First-principles data

crystal & symmetry & theory & calculated E$_{gap}$ [eV] \\
\hline
Ti2S3 & C2/m & HSE06 hybrid DFT & 0.3 \\